Simulation summary

Rb3Na6SbAs2O12 (space group I222) was studied in HSE06 (remark: doubtful: it includes the strain energy of another functional's geometry), where its energy of mixing from RbNa2SbO4 and RbNa2AsO4 in the I-42m structure equals 3.446 meV/atom.